AB-type thermal ALD process for NiSi on Ni/Si-terminated NiSi(111) (A = Ni(EtCp)2, B = Si₂H₆), doses: 10 Pa for 2 s then 100 Pa for 10 s, with 5 s purges / a mean-field microkinetic model on r²SCAN+rVV10//rev-vdW-DF2 (worse than guessing on published processes) (remark: this model missed its lab check; growth from the precursor alone may be false; the model has no sink for the precursor's carbon, so any that stays limits growth; no growth of NiSi, with solid SiC favoured; that may be false, as this functional puts deposition too far uphill) / net Ni GPC at 400 °C 0.00 atoms/nm² / net Si GPC at 400 °C 0.00 atoms/nm²
thermal ALD of Ni on Ni(111) using nickelocene followed by CH₃CH₂OH, doses: 10 Pa for 2 s then 100 Pa for 10 s, with 5 s purges / a mean-field microkinetic model on rev-vdW-DF2 (worse than guessing on published processes) (remark: this model missed its lab check; may miss an oxide, with no Hubbard U; the model has no sink for the precursor's carbon, so any that stays limits growth; no growth of Ni, with solid C favoured; that may be false, as this functional puts deposition too far uphill) / net Ni GPC at 100 °C 0.00 atoms/nm² / net Ni GPC at 200 °C 0.00 atoms/nm² / net Ni GPC at 300 °C 0.00 atoms/nm² / net Ni GPC at 400 °C 0.00 atoms/nm²